1. HfPt5 intermetallic (F-43m, cubic), pressure: 10 GPa: PW91 D(E) averaged from about 0.2 eV below to about 0.2 eV above EF 0.517 states/eV per atom